amorphous ternary oxide containing indium and gallium in a mole ratio of 1 to 5, Ga atom (bonded to 5 O at 1.87 to 1.99 Å), defect-free, quenched sample 6
functional: HSE06 on r2SCAN geometries
remark: such values missed their lab check; a learned potential made the glass
⁷¹Ga C_Q: -11.8 MHz